tetragonal Cd1 Se4 Sn1 Zn1 [I-4] by PBEsol+D3(BJ) -> formation energy -0.4 eV/atom